According to r2SCAN meta-GGA, tetragonal MgCuAu2 (P4/mmm) has an elastic shear modulus of 31.0 GPa, an elastic modulus of 85.7 GPa, a Poisson's coefficient ν of 0.38, a crystal density of 12.7 g/cm^3, a bulk modulus under hydrostatic loading of 121 GPa and a universal anisotropic index of 2.4.
At the r2SCAN meta-GGA level, tetragonal BaLaCuO4 (I4mm) shows an elastic shear modulus of 63.4 GPa, an elastic modulus of 163 GPa, a Poisson's coefficient ν of 0.28, a crystal density of 6.82 g/cm^3, a bulk modulus under hydrostatic loading of 123 GPa and a universal anisotropic index of 0.34.
According to r2SCAN meta-GGA, monoclinic Hf3NiPd3As4 (Pm) has an elastic shear modulus of 54.7 GPa, an elastic modulus of 145 GPa, a Poisson's coefficient ν of 0.33, a crystal density of 10.5 g/cm^3, a bulk modulus under hydrostatic loading of 138 GPa and a universal anisotropic index of 0.24.
At the r2SCAN meta-GGA level, triclinic Ca4HfN4 (P-1) shows an elastic shear modulus of 44.5 GPa, an elastic modulus of 115 GPa, a Poisson's coefficient ν of 0.30, a crystal density of 4.34 g/cm^3, a bulk modulus under hydrostatic loading of 94.0 GPa and a universal anisotropic index of 0.70.
At the r2SCAN meta-GGA level, monoclinic Ba2GaAl2 (C2/m) shows an elastic shear modulus of 21.1 GPa, an elastic modulus of 51.5 GPa, a Poisson's coefficient ν of 0.22, a crystal density of 4.05 g/cm^3, a bulk modulus under hydrostatic loading of 30.3 GPa and a universal anisotropic index of 0.31.
According to r2SCAN meta-GGA, tetragonal ScRh2Cu (P4/mmm) has an elastic shear modulus of 64.3 GPa, an elastic modulus of 172 GPa, a Poisson's coefficient ν of 0.34, a crystal density of 9.08 g/cm^3, a bulk modulus under hydrostatic loading of 175 GPa and a universal anisotropic index of 1.3.
According to r2SCAN meta-GGA, tetragonal Ba3In2O4S2 (I4/mmm) has an elastic shear modulus of 35.8 GPa, an elastic modulus of 92.6 GPa, a Poisson's coefficient ν of 0.29, a crystal density of 5.77 g/cm^3, a bulk modulus under hydrostatic loading of 70.7 GPa and a universal anisotropic index of 2.0.
At the r2SCAN meta-GGA level, tetragonal Sr3Cu2Fe2O5Se2 (I4/mmm) shows an elastic shear modulus of 48.6 GPa, an elastic modulus of 125 GPa, a Poisson's coefficient ν of 0.29, a crystal density of 5.82 g/cm^3, a bulk modulus under hydrostatic loading of 95.1 GPa and a universal anisotropic index of 0.44.
According to r2SCAN meta-GGA, tetragonal Sc2FeAgC (P4/mmm) has an elastic shear modulus of 67.8 GPa, an elastic modulus of 171 GPa, a Poisson's coefficient ν of 0.26, a crystal density of 5.61 g/cm^3, a bulk modulus under hydrostatic loading of 117 GPa and a universal anisotropic index of 0.76.
At the r2SCAN meta-GGA level, Y3Au2Si3 (Cmcm) shows an elastic shear modulus of 59.2 GPa, an elastic modulus of 149 GPa, a Poisson's coefficient ν of 0.26, a crystal density of 7.66 g/cm^3, a bulk modulus under hydrostatic loading of 103 GPa and a universal anisotropic index of 0.14.
Measurements on ZnTi1.5O4 (alloy, spinel, Fd-3m) find a density of 4.52 g/cm³ (X-ray density). According to r2SCAN meta-GGA, Zn2Ti3O8 (P63mc) has an elastic shear modulus of 56.3 GPa, an elastic modulus of 151 GPa, a Poisson's coefficient ν of 0.35, a crystal density of 4.72 g/cm^3, a bulk modulus under hydrostatic loading of 156 GPa and a universal anisotropic index of 3.1.
According to r2SCAN meta-GGA, hexagonal ZrTa2 (P63/mmc) has an elastic shear modulus of 28.9 GPa, an elastic modulus of 81.7 GPa, a Poisson's coefficient ν of 0.41, a crystal density of 12.5 g/cm^3, a bulk modulus under hydrostatic loading of 158 GPa and a universal anisotropic index of 0.32.